Computed values

At the GGA-PBE level, TaTiO4(010) (#65) (3.4 Å thick film) shows a mean NN distance of 1.969 Å, a vertical distance between the film's topmost and bottommost nuclei of 2.552 Å and a minimum nearest-neighbour distance of 1.961 Å. At the LDA level, the neutral bromine self-interstitial in KO3Br (#160) (45 atoms/cell) shows a net spin magnetic moment per cell of 1 μB and a largest atomic spin magnetic moment of 0.411 μB.